First-principles data

Q: What does DFT-PBEsol give for Lu$_{3}$Zr (Pm-3m, no. 221) (at the lattice parameters of Sc$_{3}$Zr)?
A: The electron-phonon resistivity at 300 K is 40 μΩ-cm.

Q: What does DFT (LDA) give for ScNiAs (F-43m) (remark: without LO-TO splitting)?
A: The highest-frequency Γ mode without LO–TO splitting is 280 cm-1.